DFT results

Q: What does r²SCAN give for Fe3Zn3Ge4 [Im-3m]?
A: The formation energy is 0.25 eV/atom.

Q: What does r²SCAN give for InAl(BO3)2 [C2]?
A: The volume is 9.5 Å³/atom.

Task: estimate the r2SCAN+U result for VB2O4 [P2_1/c].
Answer: bulk modulus 190 GPa

Task: estimate the r²SCAN result for K2NaCr3H12 [C2/c].
Answer: shear modulus 23 GPa and Young's modulus 55 GPa

Q: What does r2SCAN+rVV10 give for RbCO2N4 [C2/c]?
A: The bulk modulus is 26 GPa.

Q: What does r2SCAN+rVV10 give for Tl2TeO6 [P2/c]?
A: The bulk modulus is 126 GPa.

Task: estimate the r2SCAN+rVV10 result for ZrO(NO3)2 [P2_1/c].
Answer: magnetic moment 0.00 μB/atom

Q: What does r²SCAN give for the (023) surface of Nb4BN2 [Cmcm]?
A: The surface energy is 2.24 J/m2.

Task: estimate the r2SCAN+U result for Zn7FeScO10 [R3m].
Answer: magnetic moment 0.00 μB/atom

Q: What does r²SCAN give for Ga5P3Se2S [Pmm2]?
A: The shear modulus is 37 GPa and the Young's modulus is 92 GPa.

Task: estimate the r²SCAN result for ZnAl2S4 [I-4].
Answer: electronic permittivity by r2SCAN 4.74

Task: estimate the r2SCAN+U result for Fe9F31 [R3].
Answer: magnetic moment 0.12 μB/atom

Q: What does r²SCAN give for the Mn2Ir3Al3(104) surface [P4/mmm]?
A: The surface energy is 2.24 J/m2.

Task: estimate the r²SCAN result for Zr4Ru [I4/m].
Answer: bulk modulus 113 GPa

Q: What does r²SCAN give for Na2BaMgI6 [Pc]?
A: The volume is 37.6 Å³/atom.

Q: What does r2SCAN+rVV10 give for GeTeSe [P2_1/m]?
A: The density is 5.95 g/cm³, the cohesive energy is 3.13 eV/atom and the states at Fermi level is 0.434 per eV per atom.
Experiment gives GeTeSe (β) a density of 5.2 g/cm³ (after shock compression).